An O atom (bonded to 2 In and 1 Zn; 3.08 Å from the defect) at an O vacancy holding one H (charge -1; as H on metal; the missing O was bonded to 2 In and 1 Ga; nearest metals In at 1.4 Å, In at 2.1 Å, Ga at 2.7 Å, Ga at 3.2 Å and Zn at 3.2 Å) in amorphous InGaZnO4 of low density (5.53 g/cm³) was studied in LAK on r2SCAN geometries (remark: such values missed their lab check; a learned potential made the glass; it may ionize in a larger cell; metals trap two of the electrons, and in HSE06 such forms are almost never as stable as charge +1), where its NQCC C_Q for ¹⁷O equals 4.55 MHz.